Simulation summary

| crystal | space group | case | theory | remark | result |
|---|---|---|---|---|---|
| polar orthorhombic (Pca21) ZrO2 with La on 3.12% of the cation sites, Ga on 3.12% of the cation sites and compensating vacancies on 1.56% of the O sites | - | stress-free, one quasi-random Zr30LaGaO63 cell, uniform polarization reversal with the polar and spacer layers swapping roles | r2SCAN+rVV10 | not checked against measurements | activation barrier for ferroelectric switching 33.5 meV per formula unit; ΔE between final and initial polarization states, E_final − E_initial, with dopants kept on their original sites 18.1 meV per formula unit; spontaneous polarization Ps (half the switched charge along c) 47.5 μC cm⁻² |
| gaseous GaH2Cl⁻ | - | doublet, anion of: chlorodihydridogallium | ωB97X-D3(BJ) | - | harmonic frequency 1 of 6 (lowest to highest) 293 cm^-1; harmonic frequency 2 of 6 (lowest to highest) 506 cm^-1; harmonic frequency 3 of 6 (lowest to highest) 600 cm^-1; harmonic frequency 4 of 6 (lowest to highest) 714 cm^-1; harmonic frequency 5 of 6 (lowest to highest) 1737 cm^-1; harmonic frequency 6 of 6 (lowest to highest) 1744 cm^-1 |
| BBr3···SiCl3 pre-reaction complex for gas-phase abstraction leading to BBr2 + SiBrCl3 | - | in the doublet electronic state | PBE0-D3(BJ)//ωB97X-D3(BJ) | not checked against measurements | relative enthalpy at 298 K (vs. separated reactants) -52.1 kJ mol⁻¹ |
| wurtzite GaN with Ca on 4.17% of the cation sites and Ta on 2.08% of the cation sites | - | stress-free, one quasi-random Ga45Ca2TaN48 cell, lowest unconstrained path found for polarization reversal in 48 formula units | DFT (PBEsol) | not checked against measurements | activation barrier for ferroelectric switching 105.2 meV per formula unit |
| Si(100)-(2×1) with one OH and one H on each dimer, all OH on the same side of the dimer row, after replacing 1.7 OH per nm² by F | - | removal of one surface atom as SiF(g), 1.18 nm^2 surface supercell | HSE06//r2SCAN+rVV10 | not checked against measurements; an upper bound | lowest removal energy found among the sites, with any ligands supplied by the surface 6.11 eV |
| one Co atom on free-standing pristine monolayer 1T-HfS2 | - | - | RPBE on r2SCAN+rVV10 geometries | the same calculation in r2SCAN+rVV10 missed its lab check | depth of the deepest binding site below the free-atom energy (positive if bound) 3.19 eV; transition-state energy relative to the isolated atom, for passage through the sheet -0.88 eV |
| SrTiO3 (perovskite, 4 f.u. cell, 1 Zr in place of Ti) | - | (001) film coherently strained to SrRuO3, space group P1, pseudocubic axes with a ≤ b | DFT (PBEsol) | the same calculation in PBEsol on the r2SCAN+rVV10 structure missed its lab check; functionals give different space groups; for one orientation of the dopants | optical dielectric constant along the a axis 5.72; optical dielectric constant along the b axis 5.72; optical permittivity ε∞ along c 5.48 |
| rock salt zirconium nitride | Fm-3m, #225 | point defect Sb_{Zr} | RPBE | not checked against measurements | triply degenerate eigenvalue of the elastic dipole tensor (> 0 for dilatation of the crystal) 8.9 eV |
| gaseous SnH2Me2 | - | name: dihydridodimethyltin | binary-encounter-Bethe (BEB) theory on Hartree-Fock orbitals with an ωB97M-V threshold | not checked against measurements | total electron-impact ionization cross section at 12 eV 0.410 Å²; total electron-impact ionization cross section at 15 eV 1.62 Å²; total electron-impact ionization cross section at 20 eV 4.35 Å²; total electron-impact ionization cross section at 30 eV 7.93 Å²; total electron-impact ionization cross section at 50 eV 10.4 Å²; total electron-impact ionization cross section at 70 eV 10.7 Å² |
| the reaction CH2CH* + O* → CH2C* + OH* on Rh(211) | - | - | rev-vdW-DF2 | this method missed its lab check | activation energy Ea (reference: reactants adsorbed separately) 0.86 eV |
| wurtzite ZnO with Be on 25% of the cation sites | - | (0001) film at -1% biaxial strain, one quasi-random Zn36Be12O48 cell | DFT (r2SCAN) | not checked against measurements | kt^2 1.8 % |
| reaction Ti(N(CH3)2)4* → Ti(N(CH3)2)3* + N(CH3)2* on Si-terminated C54-TiSi2(111) precovered with 17.6 Ti per nm² | - | cell cross-section 1.82 nm^2 | rev-vdW-DF2 | this method missed its lab check on clean surfaces' barriers; the barrier may be too high, as the path starts above the reactants' lowest state; the program warned about an electronic state; the clean surface was searched harder than the layer; it binds differently on the clean surface | change in transition-state energy from the clean surface, with both energies relative to the gas -1.43 eV |
| GaN:Cd (P63mc, [Cd] = 2.7×10²¹ cm⁻³, 6.25% of Ga sites) | - | neutral dopants in a periodic supercell, lattice constants fixed at the undoped r2SCAN values, 3m site symmetry | DFT (r2SCAN) | not checked against measurements | mean nearest-neighbour distance of cadmium 2.140 Å; shortest nearest-neighbour bond length at the cadmium atom 2.124 Å; max. Cd NN distance 2.145 Å; deviation of the cadmium position from the ideal site 0.07 Å; net magnetisation per impurity atom 0.99 Bohr magnetons; mean radius R1 of the replaced atom's first coordination shell in the dopant-free host 1.948 Å |
| HfO2 with an interfacial layer of SiO2 on Si0.75Ge0.25(001) strained to match silicon | - | O atom (bonded to 1 P at 1.63 Å and 1 Si at 1.64 Å with an angle of 151°; bonded to the added P; at the Si0.75Ge0.25/SiO2 interface at the channel's lower face) at a Si dangling bond (backed by two Ge and one O) with P in place of the Si (charge 0; 0.3 Å into the Si0.75Ge0.25 from the Si0.75Ge0.25/SiO2 interface at the channel's lower face) in a stack | r2SCAN ΔSCF on HSE06 geometries | atoms' shifts narrowly missed their lab check; one small model of the interface; the alloy is an ordered stand-in | ΔEB(O 1s) relative to the same atom in the defect-free system 0.17 eV |
| amorphous In-Ga-Zn-O (In:Ga:Zn = 2:1:2) | - | O atom (bonded to 2 In and 1 Zn at 1.99 to 2.14 Å), defect-free quenched configuration #4 | LAK on r2SCAN geometries | such values missed their lab check; a learned potential made the glass; the sign means little, as η is near 1 | ¹⁷O C_Q -5.05 MHz |
| S-substituted InP (F-43m, 3.7% S occupancy on the P site, 7.3×10²⁰ cm⁻³) | - | periodic dopant array, charge state q = 0, cell fixed to the undoped r2SCAN+rVV10 lattice, no SOC | DFT (r2SCAN) | the same calculation in HSE06 missed its lab check; the sampled k-points may miss some valleys | absorption-edge upshift ΔE (undoped host + jellium, same electron concentration n) 1.021 eV; optical effective mass of the undoped host with the same number of electrons added in a jellium background 0.276 m₀; unscreened ħω_p (undoped host, same electron count, jellium background) 1.91 eV |
| monoclinic hafnium oxide | - | oxygen monovacancy (V_O), +2 charge state at the 4-fold coordinated O site, 1 × 10²⁰ defects per cm³, phonon scattering by free carriers omitted, cell with a < b < c | r2SCAN + T-matrix and Boltzmann transport | this method missed its lab check on dopants that give free carriers; the defect's scattering is probably a little low; the host's anharmonic force constants fit less well than usual; a lower structure may have been missed; this charge state may not be the stable one | lattice thermal conductivity κ_lat in the [100] direction at room temperature 10.7 W/m-K; κL along b at room temperature 11.4 W/m-K; lattice contribution to the thermal conductivity normal to both the a and b axes at room temperature 9.11 W/m-K |
| nickel monoaluminide (NiAl) | Pm-3m, #221 | (123)[11-1] shear loading, all other σij = 0 | DFT (r2SCAN) | - | shear modulus G at small strain 55 GPa |
| H2SO4-mediated Si–O bond scission in the SiO2 model cluster Si(OH)2F-OSiH3 in water | - | 3 more waters included explicitly, 1 mol dm⁻³ etchant with its components already associated, proceeds associatively | ωB97M-V/C-PCM//B3LYP-D4 | this method missed its lab check | ΔGRC relative to isolated reactants (T = 25 °C) 17.2 kJ mol⁻¹; Gibbs free energy of the first transition state (Si-O bond formation) relative to the separated reactants at 25 °C 31.9 kJ mol⁻¹; Gibbs free energy of the first intermediate (adduct) relative to the separated reactants at 25 °C 28.5 kJ mol⁻¹; relative Gibbs energy of TS2 (hydrogen transfer, 25 °C, separated reactants as zero) 76.1 kJ mol⁻¹; relative Gibbs energy of the adduct INT2 (25 °C, separated reactants as zero) 66.1 kJ mol⁻¹; free energy at 25 °C of the third activated complex (cleavage of the Si-O bond) with the separated reactants taken as zero 63.2 kJ mol⁻¹ |
| isolated neutral Y–Cd diatomic system | - | putative electronic ground state | scalar-relativistic r2SCAN | - | highest occupied one-electron energy level at an internuclear separation of 0.7 Å -3.58 eV; highest occupied one-electron energy level at an internuclear separation of 0.8 Å -2.83 eV; highest occupied one-electron energy level at an internuclear separation of 0.9 Å -2.75 eV; highest occupied one-electron energy level at an internuclear separation of 1 Å -2.93 eV; highest occupied one-electron energy level at an internuclear separation of 1.1 Å -3.14 eV; highest occupied one-electron energy level at an internuclear separation of 1.2 Å -3.28 eV |
| adsorbed Al(CH3)2Cl on the aluminum-terminated (001) surface of θ-phase CuAl2 already carrying 6.8 CH3 per square nanometer | - | cell cross-section 1.46 nm^2 | r2SCAN+rVV10//rev-vdW-DF2 | the same calculation in rev-vdW-DF2 missed its lab check on clean surfaces; the surface itself rearranges | ΔE_ads (negative for stable adsorption) -0.62 eV |
| the gas-phase dissociative ionization e⁻ + NiCl2(OMe2) → NiCl(OMe2) + Cl⁺ + 2 e⁻ | - | - | ωB97M-V//ωB97X-D3(BJ) | not checked against measurements; the double hybrid and the other functionals disagree | thermodynamic threshold energy at 0 K 16.34 eV |
| bare Mo(110) | - | triethylaluminium adsorbed on a full inhibitor layer of butanethiol (bound by BuSH → C4H9S* + ½ H2; 5.9 per nm²), less one molecule per cell,, 1.54 nm² cell | transition-state theory on r2SCAN+rVV10 | not checked against measurements; with estimated vibrations | log10 k_des (k_des in s⁻¹) for desorption of the intact molecule at 150 °C 12.6 |
| gas-phase proton-transfer reaction Rh(CH2CHCH2)3 + HCl → Rh(CH2CHCH2)2Cl + CH3CHCH2 | - | - | ωB97X-D3(BJ) | - | new Rh–Cl bond length in the first product 2.34 Å; Mayer's bond order for the new rhodium-chlorine bond in the first-listed product 0.78; partial atomic charge (Hirshfeld) on Rh in product 1 0.38 e; newly formed H–C bond distance in product 2 1.10 Å; MBO of the newly formed H–C bond in product 2 0.96 |
| individual Fe atom on a free-standing 1H-TaS2 monolayer in which O occupies one S site of the upper S plane | - | at the site where it settles coming from above, 48 atoms per repeat unit of the sheet | rev-vdW-DF2 | - | WF, atom side 5.71 eV |
| clean ruthenium (0001) surface | - | reaction Hf(NMe2)4 → C8H23HfN4* + H* (by C-H scission; Hf(NMe2)4 = tetrakis(dimethylamido)hafnium) at a full inhibitor layer of HCOOH (bound by HCOOH → CHO2* + ½ H2; 7.6 per nm²), surface cell area 1.57 nm², p = 10 Pa | transition-state theory on rev-vdW-DF2//r2SCAN+rVV10 | not checked against measurements; assumes that the H is carried off; the inhibitors move aside, over an unknown barrier; with estimated vibrations | log10 of the net turnover frequency in s⁻¹ at 150 °C, neglecting competing reactions -9.7; log10 of the net turnover frequency in s⁻¹ at 250 °C, neglecting competing reactions -9.2; log10 of the net turnover frequency in s⁻¹ at 350 °C, neglecting competing reactions -8.7 |
| molybdenum phosphide (MoP) | P-6m2, #187 | free-standing (10-10) nanofilm (thickness 1.12 nm), asymmetric slab of 8 atomic layers, ordered H adlayer of 9.7 atoms/nm² on the P-terminated top surface, T = 300 K, transport along [1-210] | RPBE on rescaled r2SCAN geometries | not checked against measurements | conductance per unit width in the ballistic limit (Fermi energy shifted by -0.2 eV) 7.84 G₀/nm; conductance per unit width in the ballistic limit (Fermi energy shifted by -0.1 eV) 7.78 G₀/nm; conductance per unit width in the ballistic limit (Fermi energy shifted by +0.1 eV) 7.40 G₀/nm; conductance per unit width in the ballistic limit (Fermi energy shifted by +0.2 eV) 7.76 G₀/nm |
| amorphous Ga-Zn-O with Ga:Zn = 1:2 | - | Zn atom (bonded to 3 O and 1 H; to 5 O without the defect; 1.78 Å from the defect) at an O vacancy holding two H (charge 0; as two H on metals; the missing O was bonded to 2 Ga and 1 Zn; nearest metals Ga at 1.8 Å, Zn at 2.0 Å, Zn at 2.5 Å, Zn at 2.6 Å and Zn at 3.5 Å) | LAK on r2SCAN geometries | such values missed their lab check; a learned potential made the glass; includes a lasting rearrangement of the glass | C_Q (e²qQ/h) of ⁶⁷Zn 22.7 MHz |
| one N atom replacing one O atom in amorphous In-Ga-Zn oxide (In:Ga:Zn atomic ratio 5:1:3) | - | charge -1, as a nitride ion, with N bonded to Zn at 1.94 Å, Zn at 1.96 Å, Zn at 2.24 Å, In at 2.30 Å, In at 2.44 Å | DFT (r2SCAN) | a learned potential made the glass | highest harmonic LVM wavenumber of the defect in a rigid host 528 cm^-1; net charge on that N (Bader partitioning) -1.55 e |
| (334)[1-10] symmetric tilt grain boundary in WSi2 with the C11b structure | - | - | DFT (r2SCAN) | - | largest cavity radius, center to nearest nucleus 2.28 Å |
| dissociative electron ionisation of an isolated FeI2(CO)4 molecule giving neutral FeI(CO)4, I⁺ and 2 outgoing electrons | - | - | B2GP-PLYP-D3(BJ)//ωB97X-D3(BJ) | not checked against measurements; includes a large, rough spin-orbit shift | thermodynamic threshold energy at 0 K 11.31 eV |
| diffusion of the Al vacancy along the coincidence interface of IrAl(110) with Ta-terminated WC-type TaN(0001) | - | 9:16 coincidence cell, rotation angle 5.9°, TaN strained by -0.4% and -4.2% | DFT (r2SCAN) | this method missed its lab check; an idealized interface; the vacancy's energy stays off the bulk's even in the second layer | defect formation energy at the boundary minus that of the same defect in bulk IrAl 0.97 eV |